DFT results

Q: What does r²SCAN on r²SCAN+rVV10 geometries give for a free-standing α-PbO₂-type (Pbcn) GeO₂(110) slab with 4 cation layers (indexed on a 4.3 × 5.3 × 4.8 Å cell, with 2 H2O taken up on each face per 33 Å² cell) (remark: not checked against measurements)?
A: The energy relative to bulk rutile (P42/mnm) and isolated H₂O at 0 K is 0.1 meV per cation and the total energy of the uncleaved crystal relative to that of bulk rutile (space group P42/mnm) is 108.8 meV per cation.

Task: estimate the HSE06 result for the N_O–Hᵢ complex in wurtzite zinc oxide (net spin 1 μB at charge +1 and 0 μB at charge 0, in a metastable form at charge +1) (remark: such values missed their lab check).
Answer: effective vibrational energy ħΩ of the charge +1 state along the +1/0 configuration coordinate 19 meV, Franck–Condon shift d_FC in charge state 0, from the geometry of charge state +1 1.01 eV, Huang–Rhys S of the final charge state 0 after a vertical transition at the geometry of charge state +1 29, effective vibrational energy ħΩ of the charge 0 state along the +1/0 configuration coordinate 31 meV and photoluminescence linewidth at 0 K for recombination of a conduction-band electron with the defect in charge state +1 0.40 eV

Task: estimate the transition-state theory on RPBE//r²SCAN+rVV10 result for the ligand transfer F* + Al(CH3)3 → CH3* + AlF(CH3)2, which hands CH3 to a top La atom (originally bonded to 9 F; already with 2 CH3 in place of as many F) on LaF₃ (0001) (1.33 nm² cell) (remark: r2SCAN+rVV10 missed its lab check on barriers; a higher saddle may lie on the way; the barrier may be largely the molecule's release from another site).
Answer: log10 of the rate of passing over the activation barrier in s⁻¹ per available site, gas reactant at 1 Torr, 250 °C -16.8, log10 of the rate of passing over the activation barrier in s⁻¹ per available site, gas reactant at 1 Torr, 350 °C -14.3 and log10 of the rate coefficient in s⁻¹ for crossing the activation barrier from the adsorbed state, 150 °C -8.2

Task: estimate the LAK on r²SCAN geometries result for an O atom (bonded to 2 In, 1 Ga and 1 Zn; 3.37 Å from the defect) at an O vacancy holding one H (charge -1; as H on metal; the missing O was bonded to 2 Ga and 1 Zn; nearest metals Ga at 1.5 Å, Ga at 1.5 Å, Zn at 2.1 Å, Zn at 3.5 Å and Zn at 3.6 Å) in In-Ga-Zn oxide (amorphous, 1:4:1 metal atomic ratio) (remark: such values missed their lab check; a learned potential made the glass; metals trap two of the electrons, and in HSE06 such forms are almost never as stable as charge +1).
Answer: ¹⁷O NMR quadrupolar coupling parameter C_Q 2.95 MHz